Calculated properties

A Zn atom (bonded to 4 O; to 5 O without the defect; 2.57 Å from the defect) at an O vacancy with one H 3.0 Å away (charge -1; as H on metal; the missing O was bonded to 2 Ga and 1 Zn; the metals nearest to the vacant site are Zn at 1.8 Å, In at 2.0 Å, In at 2.5 Å, Ga at 3.3 Å and Ga at 3.5 Å) in amorphous InGaZnO_x (In/Ga/Zn molar ratio 2/3/1) was studied in LAK on r2SCAN geometries (remark: such values missed their lab check; a learned potential made the glass; metals trap two of the electrons, and in HSE06 such forms are almost never as stable as charge +1; includes a lasting rearrangement of the glass), where its quadrupole coupling C_Q of ⁶⁷Zn equals 11.2 MHz.